| compound | symmetry | system | functional | remark | result | measured |
|---|---|---|---|---|---|---|
| ZnTlScO4 | R3m, no. 160 | - | PW91 | - | hole eff. mass (directional harmonic avg.) 1.446 m₀ | - |
| ordered In0.5Ga0.5S | P63mc, no. 186 | - | r²SCAN+rVV10 | - | hole eff. mass (directional harmonic avg.) 0.394 m₀; Voigt–Reuss–Hill shear modulus 19.64 GPa; Hill Young's modulus EH 49.21 GPa; elastic stiffness c11 97.68 GPa; elastic stiffness c12 29.86 GPa | - |
| MgGeN2 | P21/c, no. 14 | - | revTPSS | - | hole eff. mass (directional harmonic avg.) 0.868 m₀ | - |
| monoclinic NaOH | P21/m, no. 11 | (001) plane strained biaxially by -1% | r²SCAN | doubtful | hole eff. mass (directional harmonic avg.) 1.486 m₀ | - |
| ordered Ba0.5Sr0.5O | R-3m, no. 166 | - | WC | doubtful | hole eff. mass (directional harmonic avg.) 1.118 m₀ | - |
| ordered ZnS0.5Se0.5 | P-4m2, no. 115 | +1.5% biaxial (001) strain at constant perpendicular cell length | GLLB-SC | - | hole eff. mass (directional harmonic avg.) 0.330 m₀ | - |
| ordered MoTe0.5S1.5 | Cm, no. 8 | - | LDA | - | hole eff. mass (directional harmonic avg.) 0.884 m₀ | - |
| ordered Mg0.25Zn0.75O | P3m1, no. 156 | - | GGA-PBE | - | hole eff. mass (directional harmonic avg.) 0.662 m₀ | - |
| GeSi3O8 | C2 | +0.8% biaxial strain in the (001) plane | WC | - | hole eff. mass (directional harmonic avg.) 2.316 m₀ | - |
| Pb3ZrTi2O9 | Pm, no. 6 | - | GGA-PBEsol | doubtful | hole eff. mass (directional harmonic avg.) 0.507 m₀ | - |
| GeSe | P63mc | at 2 GPa | r²SCAN | - | hole eff. mass (directional harmonic avg.) 0.272 m₀ | - |
| ordered Ti0.75Zr0.25O2 | P-4m2, no. 115 | - | GGA-PBE | doubtful | hole eff. mass (directional harmonic avg.) 1.206 m₀ | - |
| ordered Si0.625Ge0.375 | P-43m, no. 215 | (111) plane strained biaxially by +1.2% | GFN1-xTB (tight binding) | doubtful: the gap is so narrow that the bands may be inverted | hole eff. mass (directional harmonic avg.) 0.257 m₀ | - |
| Li3TaO4 | Pmn21, no. 31 | under uniaxial strain of +1% in the [001] direction, other dimensions fixed | GGA-PBEsol | doubtful | hole eff. mass (directional harmonic avg.) 3.579 m₀ | - |
| SrTiO3 | Amm2 | - | GGA-PBE | doubtful | hole eff. mass (directional harmonic avg.) 1.205 m₀ | - |
| matlockite (PbFCl) | P4/nmm | at 4 GPa | AM05 | - | hole eff. mass (directional harmonic avg.) 0.865 m₀ | - |
| YAlO3 | I4/mcm, no. 140 | - | r²SCAN | doubtful | hole eff. mass (directional harmonic avg.) 1.919 m₀ | - |
| LaH2F | P4/mmm, no. 123 | - | revTPSS | - | hole eff. mass (directional harmonic avg.) 0.714 m₀ | - |
| InS | - | sheet, +0.8% uniaxial strain in its plane, at right angles to a shortest lattice vector | GGA-PBE | doubtful | hole eff. mass (directional harmonic avg.) 3.748 m₀ | - |
| 4H-SiC | P63mc | -1.5% biaxial strain in the (10-10) plane | GGA-PBEsol | - | hole eff. mass (directional harmonic avg.) 0.592 m₀; average in-plane normal stress (+ tensile, − compressive) -8.625 GPa | unstrained SiC (4H, P63mc): hole mass 1 m_e (300 K) |
| BaSrZr2O6 | Amm2, no. 38 | shear strain of +3% between the [010] and [001] directions | GGA-PBE | doubtful | hole eff. mass (directional harmonic avg.) 1.505 m₀ | - |
| SnGeTi2O8 | P3, no. 143 | P = 1.5 GPa | GGA-PBEsol | doubtful | hole eff. mass (directional harmonic avg.) 3.240 m₀ | - |
| ordered Cd0.5Hg0.5Br2 | - | 2D sheet | PBE+D3 | doubtful | hole eff. mass (directional harmonic avg.) 0.973 m₀ | - |
| sillimanite (Al2SiO5) | - | (100) plane strained biaxially by -1.5% | GGA-PBEsol | - | hole eff. mass (directional harmonic avg.) 2.485 m₀; strain energy per atom 4.870 meV per atom; average in-plane normal stress (+ tensile, − compressive) -4.819 GPa | - |